[scalar-relativistic Hartree-Fock] phosphorus–mercury neutral-atom pair in isolation, lowest electronic state found, relative to the separate atoms (remark: not checked against measurements): interaction energy (0.25 Å apart) = 11095.2 eV, interaction energy (0.3 Å apart) = 7112.6 eV, interaction energy (0.35 Å apart) = 4794.4 eV, interaction energy (0.4 Å apart) = 3341.1 eV, interaction energy (0.45 Å apart) = 2375.8 eV, interaction energy (0.5 Å apart) = 1724.3 eV
[r2SCAN+rVV10] RuCp2 adsorbed on θ-TaN(0001), with a full layer of NH in the places of the next N, coverage 1.12 per nm², intact (remark: an idealized termination): shortest nonbonded distance from adsorbate C to surface H = 2.50 Å
[r2SCAN+rVV10] Si(110) surface with each topmost Si atom bonded to one H atom, etch step Cl2(g) → Cl (on a further Si) + Cl (on the site's own Si and its neighbour H), with the surface's Si-H (the named bond) parted (the first reaction of Cl2 near the Si-H end group's bond of (*Si)(*SiH)2SiH), 1.25 nm² cell (remark: its k-points omit Γ, so the gap may be too wide): highest occupied level of the slab (before the step, relative to vacuum) = -5.31 eV, lowest unoccupied level of the slab (before the step, relative to vacuum) = -3.23 eV
[RPBE + Boltzmann transport] MnP-type PdSi [Pnma] (remark: the same calculation in r2SCAN missed its lab check): phonon-limited resistivity at 673 K (along a) = 33.0 μΩ cm, phonon-limited resistivity at 673 K (along b) = 45.8 μΩ cm, phonon-limited resistivity at 673 K (along c) = 44.8 μΩ cm, phonon-limited resistivity at 673 K (averaged over directions) = 40.3 μΩ cm
[CCSD(T)//ωB97X-D3(BJ)] gas-phase dissociative ionization e⁻ + SiH3(CH2SiMe3) → SiH3 + CH2SiMe3⁺ (rearranged) + 2 e⁻ (remark: not checked against measurements): thermochemical threshold energy at 0 K = 10.27 eV
[r2SCAN] a-GaZnO (Ga:Zn = 1:2), Zn atom (neighbours O at 1.97, 2.00, 2.01 and 2.05 Å; H at 1.78 Å; nearest metal Zn at 2.62 Å; 1.78 Å from the defect) at interstitial H (charge 0; as H on metal; nearest metals Zn at 1.8 Å, Zn at 1.8 Å, Zn at 2.0 Å, Zn at 2.6 Å and Ga at 2.8 Å) (remark: a learned potential made the glass; the structure isn't a minimum in HSE06; the isotropic part lacks core polarization; this form is never the stable one in HSE06): isotropic ⁶⁷Zn hyperfine coupling = -44.6 MHz, principal ⁶⁷Zn hyperfine value (smallest in size) = -35.1 MHz, principal ⁶⁷Zn hyperfine value (middle in size) = -38.3 MHz, principal ⁶⁷Zn hyperfine value (largest in size) = -60.5 MHz
[PBEsol] 2-atom Pd cluster on the hydroxylated α-Al₂O₃(0001) surface (bridging OH density 15.3 nm⁻²), unreacted with the surface (remark: the same calculation in r2SCAN+rVV10 missed its lab check): energy of the heaped or upright form less the flat-lying form = 0.24 eV
[HSE06 on r2SCAN geometries] a-InGaZnO₄ at a low density of 5.24 g/cm³, Zn atom (bonded to 4 O; 2.03 Å from the defect) at an O vacancy (charge +2; the missing O was bonded to 1 Ga and 2 Zn; nearest metals Zn at 1.9 Å, Zn at 2.0 Å, Ga at 2.2 Å, Zn at 3.3 Å and Ga at 3.5 Å) (remark: such values missed their lab check; a learned potential made the glass): quadrupole coupling C_Q of ⁶⁷Zn = 27.6 MHz
[r2SCAN+rVV10] ZrO₂ in the polar orthorhombic Pca2_1 structure with Y replacing 6.25% and Sc replacing 6.25% of the cations, charge-balanced by vacancies on 3.12% of the O sites, stress-free, one quasi-random Zr28Y2Sc2O62 cell (remark: a more distorted form of the stress-free polar phase is lower): mean static permittivity (at fixed strain) = 26.6, static permittivity along the long axis a (at fixed strain) = 21.3, static permittivity along b (at fixed strain) = 25.6, static permittivity along the polar axis c (at fixed strain) = 32.9
[r2SCAN with HSE06 band edges] GeSi₃ [P-4m2, #115], substitutional vanadium impurity at the germanium site, an ordered alloy (remark: such peaks were too low in GaN; this method missed its lab check on levels): emission peak if radiative (electron capture at charge 0) = 0.65 eV
[r2SCAN+rVV10] polar orthorhombic ZrO₂ (space group 29) with a cation-site Ti fraction of 9.38%, stress-free, one quasi-random Zr29Ti3O64 cell, uniform polarization reversal with the polar and spacer layers swapping roles (remark: not checked against measurements; the band's highest image may be no saddle; another path to the same state is lower): switching barrier = 70.6 meV per formula unit
[RPBE//rev-vdW-DF2] the reaction C2* → 2 C* on Ni/Si-terminated NiSi(010) (axes b < a < c) (remark: not checked against measurements; the surface itself rearranges): reaction energy (each species adsorbed separately) = 0.03 eV